Calculated properties

| Formula | Space group | System | Method | Result |
|---|---|---|---|---|
| Ge2Sn4SiC | Amm2, No. 38 | under uniaxial strain of -0.8% in the [100] direction | HSE06 hybrid DFT | lowest zone-center optical phonon frequency (negative if imaginary) 45.86 1/cm |
| Sc4HfTiIr6 | C2/m | - | DFT (PBEsol) | lowest zone-center optical phonon frequency (negative if imaginary) 64.96 1/cm |
| As4Se3 | R-3m | - | vdW-DF3-opt1 | lowest zone-center optical phonon frequency (negative if imaginary) 38.31 1/cm |
| MoW3 | Immm, No. 71 | (010) biaxial strain, ε = +2% | DFT (PBEsol) | lowest zone-center optical phonon frequency (negative if imaginary) 115.1 1/cm |
| NbWSSe3 | P3m1 | - | r²SCAN+D3(BJ) | lowest zone-center optical phonon frequency (negative if imaginary) 22.62 1/cm |
| AgScSe2 | I-42d, No. 122 | - | r2SCAN meta-GGA | lowest zone-center optical phonon frequency (negative if imaginary) 22.98 1/cm |
| CaAuLi | Imm2, No. 44 | pressurized to 6 GPa | PET-OMat-S (machine-learned potential) | lowest zone-center optical phonon frequency (negative if imaginary) 60.25 1/cm |
| hexagonal CsMgCl3 | - | - | PET-OMat-S (machine-learned potential) | lowest zone-center optical phonon frequency (negative if imaginary) 25.77 1/cm |
| α-quartz SiO2 | P3221, No. 154 | sheared by +6.75% between the [1-100] and [0001] axes | DFT-LDA | lowest zone-center optical phonon frequency (negative if imaginary) 127.8 1/cm |
| TiRhCu | C2/c | - | PET-OMat-S (machine-learned potential) | lowest zone-center optical phonon frequency (negative if imaginary) 64.22 1/cm |
| CaSn2Se3 | Immm | +0.75% shear strain between [001] and [010] | DFT (PBEsol) | lowest zone-center optical phonon frequency (negative if imaginary) 57.74 1/cm |
| ZrTiBSe | P-6m2 | - | DFT (PBEsol) | lowest zone-center optical phonon frequency (negative if imaginary) 114.9 1/cm; phonon-induced electrical resistivity parallel to the basal plane at 300 K 26.02 uOhm cm; phonon contribution to the c-axis resistivity at 300 K 79.69 uOhm cm; electron-phonon coupling constant λ 0.409; mean free path le of conduction electrons at 300 K 4.370 nm |
| Fe3Ge | Pm-3m | - | r2SCAN meta-GGA | lowest zone-center optical phonon frequency (negative if imaginary) 195.4 1/cm |
| TaVMo2 | Cmmm, No. 65 | - | HSE06 hybrid DFT | lowest zone-center optical phonon frequency (negative if imaginary) 110.4 1/cm |
| LuRhH6 | R-3m, No. 166 | - | r2SCAN meta-GGA | lowest zone-center optical phonon frequency (negative if imaginary) 70.95 1/cm |
| BaAu2P4 | Fddd, No. 70 | (010) biaxial strain, ε = -1% | HISS | lowest zone-center optical phonon frequency (negative if imaginary) 25.02 1/cm |